First-principles data

Mn2Co4AlAs [I4_1/amd] by DFT-r2SCAN => magnetic moment 1.25 μB per atom
Cd16Zn16OTe31 [Cmm2] by HSEsol => magnetic moment 0.00 μB per atom
Zn2Ni(BF4)2F6 [P-3] by r2SCAN+rVV10 => magnetic moment 0.00 μB per atom
Ag3F [P63/mcm] by r2SCAN+D3 => magnetic moment 0.00 μB per atom
KBaYH6 [F-43m] by DFT-r2SCAN => magnetic moment 0.00 μB per atom
CsLi3Ba4Sb3 [P-6m2] by r2SCAN+rVV10 (remark: the magnetic order is undecided) => magnetic moment 0.14 μB per atom
NbAu7 [Fm-3m] by DFT-r2SCAN => magnetic moment 0.33 μB per atom
scheelite-type LuPO4 by DFT-r2SCAN => magnetic moment 0.00 μB per atom
Na2Ho3Ir4Sn4Si6 [P4/mbm] by DFT-PBEsol (remark: 4f moments left out) => magnetic moment 0.00 μB per atom
Pt4ZnSn7 [P-43m] by BEEF-vdW => magnetic moment 0.00 μB per atom
Sr2BiNiO6 [P2_1/c] by DFT-r2SCAN => magnetic moment 0.10 μB per atom
Ti2W2N3 [I4/mmm] by DFT-r2SCAN => magnetic moment 0.00 μB per atom
NaNbO3 [Cc] by DFT-r2SCAN => magnetic moment 0.00 μB per atom
TiSnS2 [P-3m1] by r2SCAN+rVV10 => magnetic moment 0.00 μB per atom
VF5 [Pnma] by r2SCAN+rVV10 => magnetic moment 0.00 μB per atom
CsCuMo3O10 [Pnma] by r2SCAN+U => magnetic moment 0.00 μB per atom
RbLaO2 [R-3m] by DFT-HSE06 => magnetic moment 0.00 μB per atom
YCuMg3S5 [P3m1] by DFT-r2SCAN => magnetic moment 0.00 μB per atom
AcTe2 [P21/c] by r2SCAN+rVV10 => magnetic moment 0.00 μB per atom
Ca15PoS14 [Immm] by DFT-r2SCAN => magnetic moment 0.00 μB per atom
Cu4S3 [P6_3/m] by DFT-PBEsol => magnetic moment 0.00 μB per atom
RuGa2Al4 [Cmcm] by DFT-r2SCAN => magnetic moment 0.00 μB per atom
Ca3B2N4 [Pm-3m] by r2SCAN+rVV10 => magnetic moment 0.00 μB per atom
HgMnTe3O12 [P2_1/c] by r2SCAN+U (remark: the magnetic order is undecided) => magnetic moment 0.18 μB per atom
Ba2NiIrO6 [P3m1] by r2SCAN+U => magnetic moment 0.07 μB per atom
MgCoPt2 [I4/mmm] by DFT-r2SCAN => magnetic moment 0.59 μB per atom
Na6(BO4)(BO3) [P2_1] by DFT-HSE06 => magnetic moment 0.00 μB per atom
Ba7Sr16CdFe16N32 [P1] by DFT-r2SCAN => magnetic moment 0.00 μB per atom
V2O5 [P42/m] by r2SCAN+D4 => magnetic moment 0.00 μB per atom
L12 Pt3Pb by DFT-r2SCAN => magnetic moment 0.00 μB per atom
Sr7Pd5Pt12 [P-43m] by DFT-r2SCAN => magnetic moment 0.00 μB per atom
Zn2VReO8 [C2] by DFT-r2SCAN => magnetic moment 0.00 μB per atom